DFT results

Crystal  Space group  Case  Theory  Remark  Result
NH3 on the Si(100)-(2×1):F surface, one F on every dimer atom  -  molecularly adsorbed at 0.85 per nm²  r2SCAN+rVV10  -  deformation energy of the substrate 0.05 eV; deformation energy of the adsorbate 0.00 eV; ΔE_int of the deformed adsorbate and slab -0.65 eV; Ec^nl contribution to E_ads -0.12 eV; adsorption-induced change in zero-point energy 0.09 eV; highest normal-mode wavenumber of the adsorbate in the harmonic approximation 3590 1/cm
V_O near the interface of Al2O3 with cation-terminated In0.5Ga0.5As(001)  -  3.3 Å into the amorphous Al2O3 from interface 2, the lower cation-terminated (001) face of In0.5Ga0.5As against Al2O3, at a site bonded to 3 Al  r²SCAN  one site in one model; one charge is only metastable; a nearby site is lower; a lower state of another sort isn't counted; a lower structure may be missing; the same calculation in HSE06 missed its lab check  ε(+2/+1) − E_VBM, In0.5Ga0.5As 1.53 eV; ε(+2/0) − E_VBM, In0.5Ga0.5As 0.89 eV
cleavage of a bond to H in BHOCH(CH2N(CH3)2)(CH3)* forming BOCH(CH2N(CH3)2)(CH3)* and H* on nickel (111)  -  -  RPBE//rev-vdW-DF2  not checked against measurements  reaction energy with each species adsorbed separately -0.45 eV
amorphous InGaZnO4 of low density (4.75 g/cm³)  -  Zn atom (bonded to 4 O; 2.38 Å from the defect) at interstitial H (charge +1; as a hydroxyl; nearest metals Zn at 2.4 Å, Zn at 2.4 Å, Ga at 2.7 Å, In at 2.9 Å and Zn at 3.4 Å)  r²SCAN  such values missed their lab check; a learned potential made the glass  zinc-67 quadrupolar coupling C_Q 31.4 MHz; ηQ 0.24
bixbyite In2O3  Ia-3  interstitial F next to interstitial H, charge +1, spin 1/2, about C1 symmetry, nucleus: F with 3 In at 2.14 to 2.40 Å and 1 O at 2.43 Å, part of the defect, 4.72 Å from the atom with the most spin  HSE06  the defect's images may have set the spin's place; in a test radical the isotropic part was over 25% off the all-electron value  principal value of A(¹⁹F) with the smallest magnitude -32.1 MHz; intermediate-magnitude principal value of the ¹⁹F hyperfine tensor -33.4 MHz; ¹⁹F hyperfine A-tensor eigenvalue with the largest absolute value 109 MHz; core contribution to the ¹⁹F Fermi-contact hyperfine coupling -31.8 MHz
gaseous SbH2(OiPr)  -  name: dihydrido(isopropoxo)antimony  PBE0-D3(BJ)//ωB97X-D3(BJ)  not checked against measurements  vertical ionization energy 9.43 eV; adiabatic electron affinity 0.19 eV; VDE (anion) 1.59 eV
the aqueous oxidation of the Ge-Ge bond of GeH(OH)2-GeH3 (a cluster model of germanium) by HO2⁻  -  3 further explicit waters, etchant at 1 mol/L, multistep oxidation  ωB97M-V/SMD//B3LYP-D4  this method missed its lab check  free energy of the pre-reaction complex with respect to the isolated reactants at 25 °C 9.7 kJ/mol; G(TS1) − G(separated reactants) for Ge–O formation at 25 °C 27.9 kJ/mol; ΔG(separated reactants → intermediate adduct) at 25 °C 17.0 kJ/mol; G_rel of the product complex (25 °C, reference: infinitely separated reactants) -366.0 kJ/mol
adsorbate-free InP(001) in the 2×4 mixed-dimer structure  -  reaction In(CH3)3(g) → In(CH3)2* + CH3* (dissociative adsorption; In(CH3)2 goes to the P atom and CH3 to the In atom) at the two atoms of one dimer (bare In and bare P), 2.77 nm² surface cell  transition-state theory on ωB97M-V//r2SCAN+rVV10  r2SCAN+rVV10 missed its lab check on barriers  lg(r/s⁻¹) per free surface site, gas → TS, 1 Torr, 400 °C 4.3; lg(r/s⁻¹) per free surface site, gas → TS, 1 Torr, 550 °C 3.6; lg(r/s⁻¹) per free surface site, gas → TS, 1 Torr, 700 °C 3.2; log₁₀ of the first-order rate constant for reaction from the adsorbed state, in s⁻¹, at 400 °C 10.1; log₁₀ of the first-order rate constant for reaction from the adsorbed state, in s⁻¹, at 550 °C 10.5; log₁₀ of the first-order rate constant for reaction from the adsorbed state, in s⁻¹, at 700 °C 10.8
rock-salt MgO supercell with 4 of its 16 Mg atoms replaced by Be  -  (001) epilayer with +1% biaxial strain, single SQS realization, P1 symmetry, pseudocubic lattice constants a ≤ b  r2SCAN+rVV10  not checked against measurements  unit-cell edge length a 4.184 angstrom; unit-cell edge length b 4.192 angstrom; unit cell parameter c 4.149 angstrom; formula-unit volume 18.18 Å^3; largest departure of a unit-cell angle from 90° 1.5 °
amorphous In-Ga-Zn oxide (In:Ga:Zn = 1:3:6)  -  Zn atom (bonded to 4 O; 3.87 Å from the defect) at an O vacancy (charge +2; the missing O was bonded to 1 Ga and 3 Zn; nearest metals Zn at 2.0 Å, Zn at 2.5 Å, Zn at 2.7 Å, Ga at 2.8 Å and Ga at 3.1 Å)  LAK on r2SCAN geometries  such values missed their lab check; a learned potential made the glass; includes a lasting rearrangement of the glass  zinc-67 quadrupolar coupling C_Q -24.5 MHz
rutile TiO2 with 2 Al for Ti and 1 O vacancy in 16 formula units  -  lowest arrangement found, (101) film strained 50% of the way to the lattice of IrO2, space group Cm, the ideal rutile cell's axes  PBEsol on r2SCAN+rVV10 geometries  this method missed its lab check; the rutile cell can't hold a distortion that may lower it; functionals give different space groups; for one orientation of the dopants  high-frequency dielectric constant along a 6.29; ion-clamped dielectric constant along b 6.20; cc component of the high-frequency dielectric tensor ε∞ 7.68
Cl transfer from Al(N(CH3)2)3Cl* to the Al/Co-terminated CoAl(110) surface to give Al(N(CH3)2)3* and Cl*  -  -  harmonic transition-state theory on r2SCAN+rVV10//rev-vdW-DF2  the same calculation in rev-vdW-DF2 missed its lab check on barriers; the slab's lower magnetic state isn't used  base-10 logarithm of the forward reaction rate constant in s⁻¹ at 200 °C 9.1; base-10 logarithm of the forward reaction rate constant in s⁻¹ at 300 °C 9.9; base-10 logarithm of the forward reaction rate constant in s⁻¹ at 400 °C 10.4; log10 of the reverse reaction rate per site in s⁻¹ at unit coverages and 300 °C 4.3